First-principles data

[ωB97M-V/SMD//B3LYP-D4 with 12 explicit outer waters plus a DLPNO-CCSD(T) correction found without them] aqueous complexation equilibrium Cu(H2O)4⁺ + C4H13N3 = Cu(C4H13N3)(H2O)⁺ + 3 H2O, ligand, in any protonation state: diethylenetriamine (remark: the same calculation in ωB97M-V/SMD missed its lab check; the method's mean absolute error on like measurements is 2.3 log units): log10 of the binding constant at 25 °C = 11.7